First-principles data

| Compound | Case | Method | Remark | EB(Ni 2p3/2) − EB(substrate Ni 2p3/2) [eV] | Initial-state component of the Ni 2p3/2 binding energy shift with respect to the substrate line [eV] | Final-state contribution to the Ni 2p3/2 core-level shift relative to the substrate peak [eV] |
|---|---|---|---|---|---|---|
| bare Pnma-NiSi(010) (shortest cell edge along b) | surface Ni atom (bonded to 5 Si, and to 2 C of the adsorbate; 0.2 Å above the adsorbate-free surface's top heavy atom) beside reacted MgCp2 (split into C5H5Mg (on Ni) and C5H5 (on Ni and Si)), at a coverage of 0.89/nm² | r²SCAN ΔSCF on r²SCAN+rVV10 geometries | its lab check passed, but had no case like this; the thin slab distorts; the surface is metastable, as it has a lower form; other products may be lower | -0.92 | -0.65 | -0.27 |